r2SCAN gives HfCuSn [P6_3mc] an rms atomic displacement of hafnium per Cartesian direction at 0 K of 0.031 Å, an rms atomic displacement of copper per Cartesian direction at 0 K of 0.047 Å and an rms atomic displacement of tin per Cartesian direction at 0 K of 0.034 Å. r2SCAN+rVV10 predicts that NaLi2AcBi2 [P-3m1] has an rms atomic displacement of sodium per Cartesian direction at 0 K of 0.073 Å, an rms atomic displacement of lithium per Cartesian direction at 0 K of 0.096 Å, an rms atomic displacement of actinium per Cartesian direction at 0 K of 0.034 Å and an rms atomic displacement of bismuth per Cartesian direction at 0 K of 0.035 Å. r2SCAN gives BaGaAsO [P6_3mc] an rms atomic displacement of barium per Cartesian direction at 0 K of 0.039 Å, an rms atomic displacement of gallium per Cartesian direction at 0 K of 0.043 Å, an rms atomic displacement of arsenic per Cartesian direction at 0 K of 0.042 Å and an rms atomic displacement of oxygen per Cartesian direction at 0 K of 0.060 Å. r2SCAN+rVV10 predicts that MgZnSe2 [P3m1] has an rms atomic displacement of magnesium per Cartesian direction at 0 K of 0.060 Å, an rms atomic displacement of zinc per Cartesian direction at 0 K of 0.050 Å and an rms atomic displacement of selenium per Cartesian direction at 0 K of 0.045 Å. r2SCAN predicts that MgSe2O5 [Pbcn] has an rms atomic displacement of magnesium per Cartesian direction at 0 K of 0.053 Å, an rms atomic displacement of selenium per Cartesian direction at 0 K of 0.039 Å and an rms atomic displacement of oxygen per Cartesian direction at 0 K of 0.062 Å. r2SCAN predicts that Rb2Cu(H2P2O7)2·2H2O [P-1] has an rms atomic displacement of rubidium per Cartesian direction at 0 K of 0.057 Å, an rms atomic displacement of copper per Cartesian direction at 0 K of 0.047 Å, an rms atomic displacement of hydrogen per Cartesian direction at 0 K of 0.135 Å, an rms atomic displacement of phosphorus per Cartesian direction at 0 K of 0.047 Å and an rms atomic displacement of oxygen per Cartesian direction at 0 K of 0.070 Å. r2SCAN gives ThCr2Si2-type LaCo2P2 [I4/mmm] an rms atomic displacement of lanthanum per Cartesian direction at 0 K of 0.035 Å, an rms atomic displacement of cobalt per Cartesian direction at 0 K of 0.041 Å and an rms atomic displacement of phosphorus per Cartesian direction at 0 K of 0.046 Å. r2SCAN+U predicts that BiCoIrO6 [P4_2nm] has an rms atomic displacement of bismuth per Cartesian direction at 0 K of 0.027 Å, an rms atomic displacement of cobalt per Cartesian direction at 0 K of 0.039 Å, an rms atomic displacement of iridium per Cartesian direction at 0 K of 0.025 Å and an rms atomic displacement of oxygen per Cartesian direction at 0 K of 0.056 Å. r2SCAN predicts that CuGaS2 [Pmn21] has an rms atomic displacement of copper per Cartesian direction at 0 K of 0.053 Å, an rms atomic displacement of gallium per Cartesian direction at 0 K of 0.044 Å and an rms atomic displacement of sulfur per Cartesian direction at 0 K of 0.050 Å. r2SCAN+U gives CoAl3O6 [R3] an rms atomic displacement of cobalt per Cartesian direction at 0 K of 0.031 Å, an rms atomic displacement of aluminum per Cartesian direction at 0 K of 0.041 Å and an rms atomic displacement of oxygen per Cartesian direction at 0 K of 0.047 Å. r2SCAN+rVV10 gives CaY2Te2Se2 [P2/m] an rms atomic displacement of calcium per Cartesian direction at 0 K of 0.053 Å, an rms atomic displacement of yttrium per Cartesian direction at 0 K of 0.041 Å, an rms atomic displacement of tellurium per Cartesian direction at 0 K of 0.039 Å and an rms atomic displacement of selenium per Cartesian direction at 0 K of 0.044 Å. r2SCAN gives Na2Sb4O7 [C2/c] an rms atomic displacement of sodium per Cartesian direction at 0 K of 0.070 Å, an rms atomic displacement of antimony per Cartesian direction at 0 K of 0.039 Å and an rms atomic displacement of oxygen per Cartesian direction at 0 K of 0.063 Å.